Within ωB97X-D3(BJ), an intermediate of the gas-phase ligand exchange WO2Cl2 + Al(N(CH3)2)3 → WO2(N(CH3)2)Cl + Al(N(CH3)2)2Cl (singlet state, old and new bonds both present) is found to have a r(Al–Cl) for the bond made in the reaction of 2.26 Å and a Mayer bond order of the Al–Cl bond formed in the reaction of 0.70.